Computed values

We ran r2SCAN on HSE06 geometries on Ga on In's site next to Zn on In's site in bixbyite In2O3 [Ia-3] (charge 0, spin 1/2, on the In site with 6 O at a mean 2.18 Å and the In site with 6 O at a mean 2.19 Å, about C1 symmetry, nucleus: In with 6 O at 2.13 to 2.21 Å, 2.21 Å from the atom with the most spin) (remark: a lower, rearranged state exists) and found that its NQCC of ¹¹⁵In is -128 MHz and its spin-up minus spin-down electron count in the atom's Voronoi cell is -0.008 electrons.